Simulation summary

Task: estimate the DFT-PBEsol result for CaAl2Ga4 intermetallic (I4/mmm).
Answer: lowest optical phonon at the zone centre (negative if imaginary) -37.17 cm⁻¹

Task: estimate the DFT-r2SCAN result for VCrNi8 intermetallic (P4/m) (-1.2% (001) biaxial strain).
Answer: lowest optical phonon at the zone centre (negative if imaginary) 168.9 cm⁻¹

Q: What does PET-OMat-S (machine-learned potential) give for SrRhZnAl2 (I4mm)?
A: The lowest optical phonon at the zone centre (negative if imaginary) is 99.69 cm⁻¹.

Task: estimate the DFT-HSE06 result for NiGa intermetallic (Cmcm).
Answer: lowest optical phonon at the zone centre (negative if imaginary) 59.10 cm⁻¹